We ran r²SCAN on Al5O6(BO3) [Cmc21] and found that its total magnetic moment per atom is 0.00 Bohr magnetons per atom.
We ran r²SCAN on Ta4V9 intermetallic [R-3m, no. 166] and found that its volume per atom is 14.9 Å³/atom.
When chalcopyrite LiAlTe2 is calculated with the study of doping limits (r2SCAN, against HSE06's band edges), the n-type doping limit (E_CBM − E_F) is 0.86 eV and the p-type Fermi level limit above E_v is 0.29 eV.
When a (102) slab of CoNiPt2 intermetallic [P4/mmm, no. 123] is calculated with r²SCAN, the surface energy σ is 1.76 J/m2.
We ran r²SCAN on Ta5Mo4Mn [C2/m] and found that its volume per atom is 16.4 Å³/atom.
When the barium zirconium nitride BaZrN2 [P4/nmm, no. 129] is calculated with r²SCAN, the K_0 is 108 GPa.
We ran HSE06 with spin-orbit coupling where it matters, over all directions on Au2 Cd1 O4 Si1 [I-4, no. 82] and found that its average electron effective mass is 0.55 m_e.
We ran r2SCANh on Ba24 Ge7 O40 Sn1 [I-4m2, no. 119] and found that its crystal density is 6.06 g/cm^3 and its decomposition energy ΔE_d (compound minus competing phases) is 18 meV per atom.